{"formula": "CsKZn2Bi2", "sg": "P-3m1, no. 164", "xc": "r2SCAN meta-GGA", "C44 [GPa]": 10.67, "Poisson's ratio (Hill)": 0.227, "polycrystalline longitudinal sound velocity [km s⁻¹]": 2.753, "transverse wave speed cT in a polycrystalline solid [km s⁻¹]": 1.637, "Debye temperature from elastic constants [K]": 162.9}
{"formula": "C2H6N4Se2", "sg": "P21/c, no. 14", "case": "+0.5% (001) biaxial strain", "xc": "DFT-LDA", "me* [m_e]": 3.50}
{"formula": "SnH7N3O3", "sg": "P21/c, no. 14", "xc": "r2SCAN meta-GGA", "relative permittivity εr (electronic contribution, averaged over directions)": 2.534, "long-wavelength index of refraction (isotropic average)": 1.592}
{"formula": "C7H8S", "sg": "P21, no. 4", "xc": "r2SCAN+rVV10", "calculated min. direct gap [eV]": 3.704}
{"formula": "chalcopyrite silver gallium telluride", "case": "+0.5% (001) biaxial strain", "xc": "r2SCAN meta-GGA", "directional harmonic mean hole mass ⟨1/mh*⟩⁻¹ [m_e]": 0.165, "energy difference ΔE with respect to the unstrained lattice [meV atom⁻¹]": 0.205, "mean in-plane normal stress in the tension-positive convention [GPa]": 0.234}
{"formula": "ZrNbTa2Ge2", "sg": "P4mm, no. 99", "xc": "rSCAN", "remark": "doubtful: it includes the strain energy of another functional's geometry", "E_form [eV/atom]": -0.54}
{"formula": "VPt3", "sg": "Pmmn", "case": "on the lattice of NbPt3", "xc": "HSEsol", "electronic density of states near the Fermi level (within about 0.2 eV) [states/eV per atom]": 0.473}
{"formula": "gold(III) chloride", "sg": "P21/c, no. 14", "xc": "evGW0@r2SCAN", "calculated min. direct gap [eV]": 3.405}
{"formula": "CoCuSb3", "sg": "P63mc, no. 186", "xc": "MACE-MPA-0 (machine-learned potential)", "E_form [eV/atom]": 0.03}
{"formula": "Sc4P2SbAsO16", "sg": "Immm, no. 71", "case": "[010] axis strained uniaxially by -2.4%", "xc": "r2SCAN meta-GGA", "onset of the high-absorption region (α ≥ 10/μm) [eV]": 5.130, "589 nm reflectivity [%]": 12.84, "RI at 589 nm": 2.117, "imaginary part of the refractive index at 589 nm": 0.007, "RI at 193 nm": 2.312, "imaginary part of the refractive index at 193 nm": 0.779}
{"formula": "Nb2VPt", "sg": "P42/mmc, no. 131", "case": "↑↓↑↓ spin stacking of (100) planes", "xc": "r2SCAN meta-GGA", "remark": "doubtful: it includes the strain energy of another functional's geometry", "total energy referenced to the ferromagnetically initialised calculation [meV per V atom]": 13.82}
{"formula": "ReRu3", "sg": "P63/mmc, no. 194", "xc": "DFT (PBEsol)", "bulk modulus K [GPa]": 364}
{"formula": "Ti4Mn3Pd", "sg": "P4/mmm, no. 123", "case": "[110] axis strained uniaxially by -0.8%", "xc": "r2SCAN meta-GGA", "remark": "doubtful", "electronic density of states near the Fermi level (within about 0.2 eV) [states/eV per atom]": 0.699, "spin polarization ratio near the Fermi energy [%]": -52.92, "maximum local spin moment [Bohr magnetons]": 2.366, "energy difference ΔE with respect to the unstrained lattice [meV atom⁻¹]": 0.532, "σ_uniaxial (tensile > 0) [GPa]": -1.502}
{"formula": "TlHF2", "sg": "R-3m, no. 166", "xc": "HSE06 hybrid DFT", "volume [Å^3/atom]": 20.3}
{"formula": "Zr4HfMoN6", "sg": "C2/m, no. 12", "xc": "vdW-DF-C09", "electronic density of states near the Fermi level (within about 0.4 eV) [states/eV per atom]": 0.327}
{"formula": "TaW2Al", "sg": "Fm-3m, no. 225", "xc": "BEEF-vdW", "remark": "without LO-TO splitting", "maximum zone-center phonon frequency (no LO-TO splitting) [1/cm]": 303}
{"formula": "Hf2MnCo3", "sg": "R-3m", "case": "-1.5% biaxial strain in the (0001) plane", "xc": "DFT (PBEsol)", "electronic density of states near the Fermi level (within about 0.2 eV) [states/eV per atom]": 1.148, "spin polarization ratio near the Fermi energy [%]": 5.64, "maximum local spin moment [Bohr magnetons]": 1.709, "orbital magnetic moment μL of the most magnetic species [Bohr magnetons]": -0.001, "energy difference ΔE with respect to the unstrained lattice [meV atom⁻¹]": 6.627, "mean in-plane normal stress in the tension-positive convention [GPa]": -5.385}
{"formula": "Ta3V2CN4", "sg": "P3m1, no. 156", "xc": "r2SCAN meta-GGA", "C33 [GPa]": 852.1, "C44 [GPa]": 203.1, "Poisson's ratio (Hill)": 0.221, "polycrystalline longitudinal sound velocity [km s⁻¹]": 7.383, "transverse wave speed cT in a polycrystalline solid [km s⁻¹]": 4.420, "Debye temperature from elastic constants [K]": 674.3}
{"formula": "RbNaLiNiO2", "sg": "I-4m2", "case": "on the lattice of KNaLiNiO2", "xc": "r2SCAN meta-GGA", "net magnetic moment μ [Bohr magnetons per atom]": 0.17}
{"formula": "Ta2VSnSe8", "sg": "P3m1, no. 156", "case": "[11-20] axis strained uniaxially by -1%", "xc": "r2SCAN+rVV10", "net magnetic moment μ [Bohr magnetons per atom]": 0.10}
{"formula": "SnCd2ZnSe4", "sg": "P1, no. 1", "xc": "HSE06 hybrid DFT", "volume [Å^3/atom]": 27.7}
{"formula": "NbVTi2O8", "sg": "C222, no. 21", "xc": "r2SCAN meta-GGA", "ρ [g/cm3]": 4.296, "⟨dNN⟩ [Å]": 1.952, "a-axis length [Å]": 5.422, "b [Å]": 9.667, "lattice constant c [Å]": 5.422, "average of the 6 shortest interatomic distances from the V site [Å]": 1.989}
{"formula": "Sc2InGaN4", "sg": "Imm2, no. 44", "xc": "WC", "remark": "doubtful: it includes the strain energy of another functional's geometry", "configurational energy (Amm2 ordering taken as zero) [meV atom⁻¹]": -14.16}
{"formula": "Cs2H2SSe", "sg": "P-1, no. 2", "xc": "HSE06 hybrid DFT", "onset of the high-absorption region (α ≥ 10/μm) [eV]": 4.641, "589 nm reflectivity [%]": 7.373, "RI at 589 nm": 1.746, "imaginary part of the refractive index at 589 nm": 0.000, "RI at 193 nm": 1.907, "imaginary part of the refractive index at 193 nm": 0.443}